With LAK, we obtain for MoW3GeSi7 (space group Pm, monoclinic) a density of states within about 0.4 eV of the Fermi level of 0.096 states/eV per atom. Calculations on VTaC2 (space group I41/amd) with DFT-PBEsol yield a density of states within about 0.4 eV of the Fermi level of 0.507 states/eV per atom. Calculations on TiZrNO (space group R3m, rhombohedral) with DFT (LDA) yield a density of states within about 0.4 eV of the Fermi level of 0.422 states/eV per atom. With DFT (LDA), we obtain for a B-on-C substitution in Si3C2Ge (space group Imm2, orthorhombic) (B doping level: 25%) a density of states within about 0.4 eV of the Fermi level of 0.075 states/eV per atom. With TPSS, we obtain for Sb substituting for Sn (site 2 of 4) in Sn4SiGe5 (space group Imm2) (12.5% Sb) a density of states within about 0.4 eV of the Fermi level of 0.180 states/eV per atom. With DFT (r2SCAN), we obtain for a neutral Nb-site vacancy (site 1 of 2) in Nb2TaHfC4 (space group P4mm, tetragonal) (32-atom simulation cell) a density of states within about 0.4 eV of the Fermi level of 0.261 states/eV per atom. Calculations on neutral antisite Th on the Rh sublattice in L12 Rh3Th (32-atom simulation cell) with DFT-PBEsol yield a density of states within about 0.4 eV of the Fermi level of 0.814 states/eV per atom. Calculations on ZrV2 (space group I41/amd) (under -1.2% of biaxial strain in the (001) plane) with DFT (LDA) yield a density of states within about 0.4 eV of the Fermi level of 1.737 states/eV per atom. With DFT-PBE, we obtain for a B-on-Si substitution in GeSiCSn (space group R3m, rhombohedral) (1 out of 7) a density of states within about 0.4 eV of the Fermi level of 0.101 states/eV per atom. Calculations on a Sb-on-Si substitution (3-fold site) in Si2CGe (space group R3m, rhombohedral) (Sb doping level: 25%) with TPSS yield a density of states within about 0.4 eV of the Fermi level of 0.243 states/eV per atom. With GFN1-xTB (tight binding), we obtain for a N-on-C substitution in Ge7C (space group P-43m, cubic) (1 out of 4) a density of states within about 0.4 eV of the Fermi level of 0.175 states/eV per atom. Calculations on a Sn-on-Al substitution in D03 AlFe3 (1 out of 8) with DFT-PBE yield a density of states within about 0.4 eV of the Fermi level of 0.956 states/eV per atom, a spin polarisation near the Fermi level of -24.97 %, a net spin moment of the cell of 45.25 μB and a largest spin moment on one atom of 2.340 μB. With DFT-PBEsol, we obtain for a Hf-on-Zr substitution in TiZr2N3 (space group P-3m1, trigonal) (Hf doping level: 12.5%) a density of states within about 0.4 eV of the Fermi level of 0.343 states/eV per atom. Calculations on a neutral Ni-site vacancy (site 1 of 2) in Ni3Si (space group P4/mmm, tetragonal) (biaxial ε_∥ = +2% on (001), 32 atoms/cell) with DFT-PBEsol yield a density of states within about 0.4 eV of the Fermi level of 0.555 states/eV per atom. Calculations on GeSi4C (space group P3m1, trigonal) with SCAN yield a density of states within about 0.4 eV of the Fermi level of 0.099 states/eV per atom. With DFT (LDA), we obtain for Pb substituting for Cu in CaCuP (space group P63/mmc) (1 in 8) a density of states within about 0.4 eV of the Fermi level of 0.278 states/eV per atom.